Calculated properties

otherwise H-covered Si(001)-(2×1) with SB steps (rebonded), reaction SiHCl3(g) → SiCl3* + H* (dissociative adsorption) at two neighbouring rebonded atoms at a step's foot (bare Si and bare Si), A = 4.73 nm² per surface cell; transition-state theory on HSE06-D3(BJ)//r2SCAN+rVV10 (remark: r2SCAN+rVV10 missed its lab check on barriers); log10 r (r in s⁻¹ per free site), from the gas phase at 1 Torr and 600 °C 4.4; log10 r (r in s⁻¹ per free site), from the gas phase at 1 Torr and 800 °C 4.0; log10 r (r in s⁻¹ per free site), from the gas phase at 1 Torr and 1000 °C 3.8
elementary step CHOH* + * → COH* + H* on Mo(110); r2SCAN+rVV10//rev-vdW-DF2 (remark: the same calculation in rev-vdW-DF2 missed its lab check); Ea from the adsorbed reactant 0.15 eV